Simulation summary

FeTbEr2 in Pnma, no. 62 was studied in PBE, where its a equals 7.016 Å, its length of lattice vector b equals 9.105 Å and its length of lattice vector c equals 6.226 Å.

HgZn4Te5 in I-4 was studied in LAK, where its hole effective mass m_h* harmonically averaged over directions equals 0.210 m_e.

Within SevenNet-l3i5 (machine-learned potential), TiInO3 in R3c is found to have a ΔE_f of -2.17 eV atom⁻¹.

Within PBEsol, defect chalcopyrite zinc indium selenide ((001) in-plane biaxial strain of -1%) is found to have an a of 5.619 Å, a length of lattice vector c of 11.62 Å, a calculated density of 5.532 g/cm3, an average nearest-neighbor distance of 2.496 Å, a d_min(Se–first shell) of 2.454 Å and a longest Se bond length in the first coordination shell of 2.605 Å. When unstrained ZnIn2Se4 (defect chalcopyrite, I-4) is measured, a = 5.711, c = 11.42 Å (298 K) and the density is 5.44 g/cm³.

Within PBE, V2TiWO8 in P2/m, no. 10 is found to have an a of 4.692 Å, a length of lattice vector b of 2.905 Å, a length of lattice vector c of 9.383 Å, a calculated density of 5.993 g/cm3, an average nearest-neighbor distance of 1.939 Å and a conventional-cell β of 90.62 degrees.

Within PBE, SiGe in Cm, no. 8 is found to have an a of 13.16 Å, a length of lattice vector b of 3.969 Å, a length of lattice vector c of 5.610 Å, a calculated density of 3.785 g/cm3, an average nearest-neighbor distance of 2.403 Å and a conventional-cell β of 115.2 degrees.

Within PBE, caesium hexafluorobismuthate in R-3, no. 148 ((0001) in-plane biaxial strain of +0.5%) is found to have a calculated direct gap E_g,dir of 2.920 eV.

Ag5In3Sb4 in Pmm2 was studied in PBEsol, where its a equals 4.118 Å, its length of lattice vector b equals 4.139 Å, its length of lattice vector c equals 16.00 Å, its calculated density equals 8.347 g/cm3, its average nearest-neighbor distance equals 2.944 Å and its d_min(Sb–first shell) equals 2.891 Å.

Within rSCAN, TiZrN2 in P2/m, no. 10 is found to have an electronic density of states near the Fermi level (within about 0.4 eV) of 0.385 states/eV per atom.

MoWTaS6 in P3m1, no. 156 ((0001) in-plane biaxial strain of -0.75%) was studied in r2SCAN+D3(BJ), where its a equals 3.198 Å, its length of lattice vector c equals 18.36 Å, its calculated density equals 6.668 g/cm3, its average nearest-neighbor distance equals 2.417 Å, its d_min(W–first shell) equals 2.409 Å and its longest W bond length in the first coordination shell equals 2.410 Å.

SnSc2BaO6 in R32, no. 155 (at 12 GPa) was studied in PBEsol, where its atomic volume equals 12.2 A^3/atom.

Within HSE06@PBE, Al3Ga2InN6 in P3m1, no. 156 ((11-20) in-plane biaxial strain of -0.8%) is found to have a calculated energy gap of 2.27 eV.